Calculated properties

Crystal & Space group & Theory & Result & measured \\
\hline
LiVSi2O6 clinopyroxene & #15 & GGA-PBE & maximum local magnetic moment 1.43 μ_B; net magnetization 0.00 T; ferromagnetic stabilization energy relative to the lowest competing magnetic order -32 meV per magnetic atom & - \\
Cu3Au-type MnPt3 & - & GGA-PBE & maximum local magnetic moment 3.80 μ_B; net magnetization 0.82 T; abs(P(EF)) 16 %; ferromagnetic stabilization energy relative to the lowest competing magnetic order 30 meV per magnetic atom & ordered moment = 3.6 μB (for Mn), saturation magnetisation = 0.5 T (AuCu3 type, 293 K) \\
NaMn2AsTe & #107 & r²SCAN & maximum local magnetic moment 4.00 μ_B; net magnetization 0.00 T; ferromagnetic stabilization energy relative to the lowest competing magnetic order -419 meV per magnetic atom & - \\
Hf2Zr4BeGa3 & #38 & r²SCAN & maximum local magnetic moment 0.37 μ_B; net magnetization 0.19 T; abs(P(EF)) 14 %; ferromagnetic stabilization energy relative to the lowest competing magnetic order 8 meV per magnetic atom & - \\